First-principles data

Formula  Space group  Case  Method  ε(0/−) − E_v [eV]  E_c − ε(0/−) [eV]
Ge2TeSe  Pm  N_Te defect  DFT-HSE06  0.00  0.20